According to r²SCAN, Ru2Zn6Ga [C2/m] has an elastic constant C46 of 4.2 GPa.
At the r²SCAN level, Y2Ru2Si [C2/c] shows an elastic constant C46 of 9.6 GPa.
According to r²SCAN, trigonal Ba3Ca4Mg3O24Si6Sr2 [P3] has an elastic constant C11 of 196 GPa, an elastic constant C12 of 82.0 GPa, an elastic constant C13 of 49.8 GPa, an elastic constant C33 of 256 GPa, an elastic constant C44 of 63.4 GPa and an elastic constant C14 of -1.1 GPa.
According to r²SCAN, monoclinic Ba3Ga2Zn2 [C2/m] has an elastic constant C46 of -3.4 GPa.
According to r²SCAN, Sc4Cu2AuAl [R-3m] has an elastic constant C11 of 158 GPa, an elastic constant C12 of 71.5 GPa, an elastic constant C13 of 60.6 GPa, an elastic constant C33 of 160 GPa, an elastic constant C44 of 39.9 GPa and an elastic constant C14 of -17.4 GPa.
At the r²SCAN level, monoclinic Ge2IrY2 [C2/m] shows an elastic constant C11 of 183 GPa, an elastic constant C12 of 67.7 GPa, an elastic constant C13 of 56.3 GPa, an elastic constant C22 of 198 GPa, an elastic constant C23 of 76.5 GPa and an elastic constant C33 of 174 GPa.
According to r2SCAN+U, triclinic Fe2O11V3Zn [P-1] has an elastic constant C11 of 217 GPa, an elastic constant C12 of 92.1 GPa, an elastic constant C13 of 86.4 GPa, an elastic constant C22 of 202 GPa, an elastic constant C23 of 46.3 GPa and an elastic constant C33 of 120 GPa.
At the r²SCAN level, RuP [Pnma] shows an elastic constant C44 of 126 GPa, an elastic constant C55 of 88.1 GPa and an elastic constant C66 of 72.3 GPa.